Computed values

At the r2SCAN level, trigonal Ca3H12Rh2 in P-3m1 shows an electron effective mass mn* (density of states) of 3.0 m₀, an effective DOS Nc (T = 300 K) of 1.3e+20 cm^-3, a ΔE to next CB of 0.82 eV, a hole effective mass of 1.1 m₀, a hole DOS mass mdh of 2.1 m₀ and a Nv at room temperature of 7.9e+19 cm^-3. According to r2SCAN shifted to the HSE06 gap, orthorhombic H2SeTh in Pmmn has a long-wavelength index of refraction of 2.94, an optical permittivity ε_opt of 8.63, a 589 nm refractive index of 3.19, a Δn (long-wavelength limit) of 0.136, a 589 nm birefringence of 0.214 and a lowest photon energy with direct absorption coefficient α_dir ≥ 1 μm⁻¹ of 2.96 eV. At the r2SCAN+U level, triclinic Mg2MnO6Ta in P1 shows a principal component of the electric field gradient at the manganese site of -4.26 ×10²¹ V/m², a Mn quadrupolar asymmetry parameter ηQ of 0.19, a Mn NQCC (absolute value) of 34.0 MHz, a highest pure quadrupole resonance frequency of manganese of 10.1 MHz, a principal component of the electric field gradient at the tantalum site of -20.6 ×10²¹ V/m² and a Ta quadrupolar asymmetry parameter ηQ of 0.19. According to r2SCAN, tetragonal Ga4La2Pd3Sn in P-4m2 has a perceptual lightness L* of 79, an a* (CIELAB colour) of 0.00, a color parameter b* of 3 and a CIE 1976 a,b chroma of 3.